Q: What does transition-state theory on rev-vdW-DF2//r²SCAN+rVV10 give for Mo(CO)6 adsorbed on a full inhibitor layer of N,N-dimethylaniline (bound by PhNMe2 → C8H10N* + ½ H2; 2.0 per nm²) on bare tungsten(110) (10 Pa gas pressure, 1.48 nm² cell) (remark: not checked against measurements; with estimated vibrations)?
A: The log10 of the equilibrium fractional coverage by the intact molecule, ignoring reactions (250 °C) is -11.7.

Task: estimate the transition-state theory on r²SCAN+rVV10 result for butylamine adsorbed on amorphous SiO2 film surface with an areal OH density of 4.1/nm² (10 Pa gas pressure, 1.45 nm² cell) (remark: not checked against measurements; one patch of a glass that a learned potential made; the slab has a lower form).
Answer: log10 of the equilibrium fractional coverage by the intact molecule, ignoring reactions (250 °C) -1.8

Q: What does transition-state theory on optB88-vdW//r²SCAN+rVV10 give for bis(ethylcyclopentadienyl)ruthenium adsorbed on a full inhibitor layer of acetylacetone (enol) (bound by Hacac + OH* → C5H7O2* + H2O; 3.1 per nm²) on amorphous Ta2O5 film surface with an areal OH density of 4.7/nm² (10 Pa gas pressure, 1.27 nm² cell) (remark: not checked against measurements; crowded by its periodic images; one patch of a glass that a learned potential made; the slab has a lower form; with estimated vibrations)?
A: The log10 of the equilibrium fractional coverage by the intact molecule, ignoring reactions (250 °C) is -3.8.

Q: What does transition-state theory on rev-vdW-DF2//r²SCAN+rVV10 give for (cyclopentadienyl)tris(dimethylamido)hafnium adsorbed on a full inhibitor layer of acetic acid (bound by AcOH + NH2* → C2H3O2* + NH3; 4.3 per nm²), less one molecule per cell, on amorphous Si3N4 with 4.3×10¹⁴ cm⁻² NH2 and 4.3×10¹⁴ cm⁻² NH (10 Pa gas pressure, 1.16 nm² cell) (remark: not checked against measurements; one patch of a glass that a learned potential made; the slab has a lower form; with estimated vibrations)?
A: The log10 of the equilibrium fractional coverage by the intact molecule, ignoring reactions (250 °C) is -9.2.

Task: estimate the transition-state theory on r²SCAN+rVV10 result for (2,4-dimethylpentadienyl)(ethylcyclopentadienyl)ruthenium adsorbed on amorphous Al2O3 film surface with an areal OH density of 7.2/nm² (10 Pa gas pressure, 1.11 nm² cell) (remark: not checked against measurements; one patch of a glass that a learned potential made; the slab has a lower form).
Answer: log10 of the equilibrium fractional coverage by the intact molecule, ignoring reactions (250 °C) -3.3

Q: What does transition-state theory on rev-vdW-DF2//r²SCAN+rVV10 give for MoO2Cl2 adsorbed on a full inhibitor layer of butanal (bound by butanal → C4H7O* + ½ H2; 3.8 per nm²), less one molecule per cell, on bare ruthenium(0001) (10 Pa gas pressure, 1.57 nm² cell) (remark: not checked against measurements; with estimated vibrations)?
A: The log10 of the equilibrium fractional coverage by the intact molecule, ignoring reactions (400 °C) is 0.0.

Task: estimate the transition-state theory on r²SCAN+rVV10 result for MoCl5 adsorbed on a full inhibitor layer of trimethylamine (bound by NMe3 → C3H8N* + ½ H2; 3.3 per nm²), less one molecule per cell, on bare Mo(110) (1.54 nm² cell, gas at 10 Pa) (remark: not checked against measurements; with estimated vibrations).
Answer: log10 of the equilibrium fractional coverage by the intact molecule, ignoring reactions (400 °C) 0.0

Task: estimate the transition-state theory on optB88-vdW//r²SCAN+rVV10 result for (cyclopentadienyl)tris(dimethylamido)hafnium adsorbed on a full inhibitor layer of bis(dimethylamino)dimethylsilane (bound by SiMe2(NMe2)2 + H* → SiC4H12N* + C2H7N; 1.7 per nm²) on amorphous HfO2 with 6.7 OH per nm² (1.19 nm² cell, gas at 10 Pa) (remark: not checked against measurements; one patch of a glass that a learned potential made; with estimated vibrations).
Answer: log10 of the equilibrium fractional coverage by the intact molecule, ignoring reactions (250 °C) -6.4